DFT results

crystal & space group & theory & remark & ΔE$_{mix}$ vs. R-3 Rb$_2$LuGaBr$_6$ and R-3 Rb$_2$LuGaCl$_6$ [meV per atom] \\
\hline
Rb$_2$LuGaBr$_3$Cl$_3$ & P1 & LDA & doubtful: it includes the strain energy of another functional's geometry & -4.226 \\